DFT results

DFT (LDA) gives the (010) face of HgGa2Se2 in C2/m, no. 12 (5.6 Å thick) an EA of 4.7 eV. DFT-PBEsol predicts that the (0001) face of hexagonal YH3O3 in P63/m, no. 176 (8.7 Å thick) has an EA of 1.5 eV. HSEsol predicts that the (100) face of NaAcPb2S4 in I4/mmm, no. 139 (5.9 Å thick) has an EA of 2.2 eV. DFT-r2SCAN predicts that the (001) face of antiperovskite Sr3GeO in Pnma, no. 62 (10.6 Å thick) has an EA of 1.7 eV.